Within DFT (r2SCAN), LaGa4Al (Cmcm) is found to have a ħω_p (intraband, unscreened) of 5.54 eV, a minimum unscreened plasma energy over polarizations of 5.15 eV, a position of the lowest plasmon resonance of 13.45 eV, a −ε′/ε″ (633 nm) of 0.78, an absorptance averaged over the solar spectrum in the opaque limit of 25 % and a T_vis of a 10 nm film of 16 %.

Mg2Ag6Zn3 (C2/m) was studied in DFT (r2SCAN), where its ħω_p (intraband, unscreened) equals 7.29 eV, its minimum unscreened plasma energy over polarizations equals 6.71 eV, its position of the lowest plasmon resonance equals 8.73 eV, its −ε′/ε″ (633 nm) equals 1.1, its absorptance averaged over the solar spectrum in the opaque limit equals 20 % and its T_vis of a 10 nm film equals 28 %.

La2PdPt4Al3 (P-4m2) was studied in DFT (r2SCAN), where its ħω_p (intraband, unscreened) equals 3.63 eV, its minimum unscreened plasma energy over polarizations equals 3.02 eV, its position of the lowest plasmon resonance equals 13.08 eV, its −ε′/ε″ (633 nm) equals 0.39, its absorptance averaged over the solar spectrum in the opaque limit equals 40 % and its T_vis of a 10 nm film equals 33 %.

Within DFT (r2SCAN), Zr6PtC4 (Cmcm) is found to have a ħω_p (intraband, unscreened) of 2.88 eV, a minimum unscreened plasma energy over polarizations of 1.66 eV, a position of the lowest plasmon resonance of 16.10 eV, an absorptance averaged over the solar spectrum in the opaque limit of 48 %, a T_vis of a 10 nm film of 35 % and a spectral width of the hyperbolic regime of 0.00 eV.